Simulation summary

We ran evGW@r2SCAN on ordered BaTe₀.₇₅S₀.₂₅ (space group Pm-3m) and found that its calculated direct band gap is 3.221 eV.

We ran HSE06 on AlBNAs (space group R3m) (biaxially strained by -1% in the (11-20) plane) and found that its calculated direct band gap is 1.547 eV.

When RbBrF₂ (space group R-3m) (biaxially strained by -1.5% in the (0001) plane) is calculated with r2SCAN, the calculated direct band gap is 3.445 eV.

When Mg3BN3 (space group P4/mmm) (-1% uniaxial strain along [001]) is calculated with r2SCANh, the calculated direct band gap is 1.391 eV, the E_strained − E_unstrained is 1.013 meV per atom and the stress along the uniaxial loading direction (positive for tension) is -2.902 GPa.